Computed values

When HF2⁻ attack on a Ga(OH)2(H2O)-NHGa(OH)2(H2O) cluster representing GaN with Ga–N bond rupture in aqueous medium (3 extra explicit H2O, [etchant] = 1 M, incoming ligand coordinates to the metal first) is calculated with ωB97M-V/SMD//B3LYP-D4 (remark: this method missed its lab check; includes the metal's uptake of water; the metal may hold too few waters; forms with a further bridge, which can be much lower, were left out), the G(first intermediate) − G(separated reactants) at 25 °C (intermediate with the bond intact and a new non-water group on the metal) is -22.6 kJ/mol, the free energy of the second transition state (Ga-F bond formation with 2 hydrogen transfers) with respect to the isolated reactants at 25 °C is -11.2 kJ/mol and the Gibbs free energy of TS3 (Ga-N bond cleavage) relative to the separated reactants at 25 °C is 14.3 kJ/mol.
We ran rev-vdW-DF2 on the reaction CuH* → Cu* + H* on Al/Cu-terminated η2-CuAl(001) (axes b < c < a) (remark: this method puts whole depositions too far uphill) and found that its Δ_rE for separately adsorbed species is 0.53 eV.
We ran LAK on r2SCAN geometries on an In atom (bonded to 5 O; 3.10 Å from the defect) at an O vacancy with one H 4.0 Å away (charge -1; as H on metal; the missing O was bonded to 4 In; the metals nearest to the vacant site are In at 1.7 Å, In at 1.9 Å, In at 2.0 Å, Zn at 3.7 Å and Ga at 3.8 Å) in amorphous phase of In-Ga-Zn-O with 4:1:1 cation stoichiometry (remark: such values missed their lab check, which had only other elements; a learned potential made the glass; metals trap two of the electrons, and in HSE06 such forms are almost never as stable as charge +1) and found that its ¹¹⁵In quadrupole coupling C_Q (eQV_zz/h) is 128 MHz.
When 1-dimethylamino-2-propoxide ligand loss from AlH(dmap)* on Al-terminated NiAl(100), leaving AlH* and dmap* on the surface (dmap: 1-dimethylamino-2-propoxide) is calculated with harmonic transition-state theory on RPBE//rev-vdW-DF2, the log10 k_f(200 °C) in s⁻¹ is -1.9, the log10 k_f(300 °C) in s⁻¹ is 0.7, the log10 k_f(400 °C) in s⁻¹ is 2.5 and the log10 of the reverse reaction rate per site in s⁻¹ at unit coverages and 300 °C is -0.1.
We ran r²SCAN on an O vacancy in amorphous In-Sc oxide (In:Sc = 5:1) (10 sampled sites that can trap electrons, Fermi level at the conduction band minimum) (remark: a learned potential made the glass; not checked against measurements) and found that its fraction of sites for which q = +2 is the stable charge state is 100 %.
We ran r²SCAN on interstitial H at the As core of the 90° Shockley partial in AlAs [F-43m] (Burgers vector 1/6⟨112⟩, line along ⟨110⟩, glide plane (111), core structure: glide set, with the double-period reconstruction, one defect per 16.1 Å of line) (remark: not checked against measurements; includes the potential of a charged line, which depends on the cell) and found that its ε(-1/-2) − E_VBM,bulk at the core is 1.00 eV.
We ran r2SCAN+rVV10 on SrZrO3 perovskite with 2 Y on Sr sites and 1 strontium vacancy per 8 f.u. (most stable configuration found, stress-free, Pm symmetry) (remark: not checked against measurements) and found that its Sr effective coordination number is 7.2, its largest strontium shift from the ideal position is 0.29 angstrom, its ⟨Zr–X⟩ bond length is 2.096 angstrom, its shortest Zr bond length is 2.025 angstrom, its Zr effective coordination number is 5.9 and its largest zirconium shift from the ideal position is 0.10 angstrom.
When a metal with a share of the trapped electrons at an O vacancy holding one H (charge -1; with two electrons trapped on metals) in amorphous In-Ga-O with In:Ga = 1:5 is calculated with LAK ΔSCF on r2SCAN geometries (remark: not checked against measurements; a learned potential made the glass; some sites may ionize in a larger cell; some sites aren't minima in HSE06; some sites include a lasting rearrangement of the glass; most sites are probably less stable than at charge +1), the site-to-site variation (1σ) in the Ga 2p core-level shift across the 42 sites where the atom in question is Ga is 0.31 eV.